First-principles data

rVV10 predicts that LaBrI2 (Cmcm) (-1.5% biaxial strain in the (010) plane) has a mean atomic volume of 36.7 Å^3/atom.